aqueous [Cu(C2H3N)(H2O)3]⁺ (distorted tetrahedral, singlet, ligand bound by 1 N; ligand, in any protonation state: acetonitrile) was studied in B3LYP-D4/C-PCM with no outer waters, where its bond length from Cu to the ligand's N equals 1.887 Å, its shortest bond length from Cu to water equals 2.180 Å and its longest bond length from Cu to water equals 2.187 Å.